Calculated properties

Crystal	Space group	System	Theory	Volume [Å³/atom]
Cd3PbS4	Pm-3m	-	HSE06	21.9
trigonal magnesium zinc fluoride (MgZn2F6)	No. 162	at 4 GPa	PBEsol	10.8
tetragonal magnesium beryllium lead arsenide (MgBePb2As4)	No. 82	-	r2SCAN	26.1
monoclinic lutetium scandium tin oxide (Lu2ScSn3O6)	No. 12	-	PBEsol	15.8
stannite Cu2ZnGeS4	I-42m	-	LDA	18.0
orthorhombic CsAlSeS	No. 40	-	HSE06	37.1
tetragonal YGeTe	No. 129	-	TM	24.5
monoclinic IrN2 (iridium pernitride)	No. 14	+0.75% uniaxial strain along [100]	r2SCAN	9.2